Calculated properties

| Formula | Case | Method | Remark | Oxygen Bader charge [e] |
|---|---|---|---|---|
| interstitial O in a heterostructure of monoclinic HfO<sub>2</sub>(010) between TiN(001) electrodes | depth in electrode 2.3 Å (from interface 1), sheet density 9.4×10¹³ cm⁻² | LAK | one site in one model; the defect moves or rebonds away from this site | -1.42 |